{"formula": "SnTe2", "sg": "Pa-3", "xc": "DFT (r2SCAN)", "remark": "doubtful", "density of states within about 0.4 eV of the Fermi level [states/eV per atom]": 0.566}
{"formula": "C2InSeZr4", "sg": "P-6m2", "xc": "MGGAC", "density of states within about 0.4 eV of the Fermi level [states/eV per atom]": 0.234}